Computed values

formula  space group  case  theory  remark  result
monoclinic HfO2  P21/c  interstitial Ir, net spin 1 μB at charge +2 and 0 μB at charge +1  DD-r2SCAN  -  ΔQ in the one-dimensional configuration coordinate diagram (+2/+1) 2.54 amu^½ Å; maximum atomic displacement between charge states +2 and +1 0.16 angstrom
4H-silicon carbide  -  Rh at an interstitial site (Rh_i), M_tot = 2 μ_B at q = +1, M_tot = 1 μ_B at q = 0, metastable state at q = +1  HSE06  -  ΔQ in the one-dimensional configuration coordinate diagram (+1/0) 3.88 amu^½ Å; maximum atomic displacement between charge states +1 and 0 0.54 angstrom
monoclinic zirconia  No. 14  Li substitutional on Zr (LiZr), overall spin moment 1 μB when the defect charge is 0, 0 μB when it is -1  r2SCAN  -  ΔQ in the one-dimensional configuration coordinate diagram (0/-1) 2.85 amu^½ Å; maximum atomic displacement between charge states 0 and -1 0.33 angstrom
IGZO  No. 10  vacancy-Ga pair (VO–GaZn), no cation disorder, O site with first shell of 3 In + 1 Zn at mean distance 2.12 Å, net spin moment 0 μB in charge state +3 and 1 μB in charge state +2  HSE06  one charge is never the lowest (negative U); the pair isn't bound at some charges  ΔQ in the one-dimensional configuration coordinate diagram (+3/+2) 3.55 amu^½ Å; maximum atomic displacement between charge states +3 and +2 0.17 angstrom
zinc-blende InP  F-43m  Ga on P's site, net spin 0 μB at charge +4 and 1 μB at charge +3, in a metastable form at charge +3  HSE06  it has rearranged away from the named sites; one charge is never the lowest (negative U)  ΔQ in the one-dimensional configuration coordinate diagram (+4/+3) 5.14 amu^½ Å; maximum atomic displacement between charge states +4 and +3 0.42 angstrom
β-silicon nitride  -  native Si interstitial (Si_i), M_tot = 1 μ_B at q = +3, M_tot = 0 μ_B at q = +2, metastable state at q = +2  HISS  -  ΔQ in the one-dimensional configuration coordinate diagram (+3/+2) 1.90 amu^½ Å; maximum atomic displacement between charge states +3 and +2 0.28 angstrom
alpha-quartz silica  No. 154  native Si interstitial (Si_i), M_tot = 0 μ_B at q = +4, M_tot = 1 μ_B at q = +3, metastable state at q = +3  r2SCAN  one charge is never the lowest (negative U); an unsure charge correction  ΔQ in the one-dimensional configuration coordinate diagram (+4/+3) 7.17 amu^½ Å; maximum atomic displacement between charge states +4 and +3 0.65 angstrom
wurtzite AlN  P63mc  vacancy of N, net spin 1 μB at charge 0 and 0 μB at charge -1  r2SCAN  the spin is unsure  ΔQ in the one-dimensional configuration coordinate diagram (0/-1) 1.48 amu^½ Å; maximum atomic displacement between charge states 0 and -1 0.11 angstrom
corundum (alumina)  -  H at an interstitial site (H_i), overall spin moment 1 μB when the defect charge is 0, 0 μB when it is -1  HSE06  one charge is never the lowest (negative U)  ΔQ in the one-dimensional configuration coordinate diagram (0/-1) 2.53 amu^½ Å; maximum atomic displacement between charge states 0 and -1 0.28 angstrom
hafnon (hafnium silicate)  -  vacant Hf site (VHf), overall spin moment 1 μB when the defect charge is +1, 0 μB when it is 0  DD-r2SCAN  -  ΔQ in the one-dimensional configuration coordinate diagram (+1/0) 2.67 amu^½ Å; maximum atomic displacement between charge states +1 and 0 0.17 angstrom
hexagonal gallium nitride  -  Pd substitutional on Ga (PdGa), overall spin moment 2 μB when the defect charge is +1, 3 μB when it is 0  HSE06  -  ΔQ in the one-dimensional configuration coordinate diagram (+1/0) 1.31 amu^½ Å; maximum atomic displacement between charge states +1 and 0 0.16 angstrom
zincblende gallium arsenide  No. 216  antisite As on the Ga sublattice (AsGa), overall spin moment 1 μB when the defect charge is +1, 0 μB when it is 0  DD-r2SCAN  this level is far from its measurements  ΔQ in the one-dimensional configuration coordinate diagram (+1/0) 1.56 amu^½ Å; maximum atomic displacement between charge states +1 and 0 0.06 angstrom
O-vacancy defect near the interface of an amorphous HfO2 film on amorphous InGaZn4O7  -  at a depth of 4.0 Å in amorphous InGaZn4O7 from interface 2, with 1 Ga and 2 Zn nearest neighbors  HSE06  one site in one model; one charge is only metastable; the glass itself may hold the carrier; includes a wider rearrangement of the stack; not converged with the cell's size; a lower structure may be missing; this method missed its lab check; includes rebonding  ΔQ = (Σ m_i ΔR_i²)^½ between charge states +2 and 0 32.9 amu^½ Å
interstitial H near the interface of orthorhombic Hf0.5Zr0.5O2(100) on amorphous SiO2  -  2.7 Å into the amorphous SiO2 from interface 2, bonded to 1 O at charge +1, bonded to 1 Si + 1 Zr at charge -1  HSE06  one site in one model; its depth differs with its charge; this method missed its lab check; includes rebonding  ΔQ = (Σ m_i ΔR_i²)^½ between charge states +1 and -1 10.3 amu^½ Å
an O vacancy near the interface of SiO2 on the polar faces of 4H-SiC  -  4.0 Å into the amorphous SiO2 from interface 1, the Si face, (0001), of 4H-SiC against SiO2, at a site bonded to 2 Si  HSE06  one site in one model; one charge is only metastable; a nearby site is lower; a lower state of another sort isn't counted; this method missed its lab check; includes rebonding  ΔQ = (Σ m_i ΔR_i²)^½ between charge states +2 and 0 13.0 amu^½ Å
zincblende Si0.5Ge0.5  -  vacancy-B pair (VGe–BSi), alloy with ordered site occupancy, spin-only moment 0 μ_B at charge state -1, 1 μ_B at charge state -2  HSE06  the same atoms are lower as another defect; the spin is unsure; the pair isn't bound at some charges  ΔQ in the one-dimensional configuration coordinate diagram (-1/-2) 4.95 amu^½ Å; maximum atomic displacement between charge states -1 and -2 0.45 angstrom
c-indium oxide  -  Cu substitutional on In (CuIn), on In bonded to 6 O at 2.18 Å on average, magnetization 3 μB per cell at charge +1 and 2 μB per cell at charge 0  DD-r2SCAN  the spin is unsure  ΔQ in the one-dimensional configuration coordinate diagram (+1/0) 3.09 amu^½ Å; maximum atomic displacement between charge states +1 and 0 0.25 angstrom
C  Fd-3m  F on C's site, net spin 2 μB at charge -1 and 1 μB at charge -2  HISS  -  ΔQ in the one-dimensional configuration coordinate diagram (-1/-2) 0.74 amu^½ Å; maximum atomic displacement between charge states -1 and -2 0.15 angstrom
ordered Hf0.5Zr0.5O2  No. 7  Ga substitutional on Hf (GaHf), M_tot = 2 μ_B at q = +1, M_tot = 1 μ_B at q = 0, metastable state at q = 0  DD-r2SCAN  the same atoms are lower as another defect  ΔQ in the one-dimensional configuration coordinate diagram (+1/0) 3.42 amu^½ Å; maximum atomic displacement between charge states +1 and 0 0.24 angstrom